Calculated properties

crystal & system & functional & ΔQ in the one-dimensional configuration coordinate diagram (+2/+1) [amu^½ Å] & largest atom displacement on changing charge state, +2/+1 [Å] \\
\hline
monoclinic hafnia & Ag$_\text{Hf}$ defect, overall spin moment 1 μB when the defect charge is +2, 0 μB when it is +1, metastable arrangement when it is +1 & HSE06 & 2.97 & 0.13 \\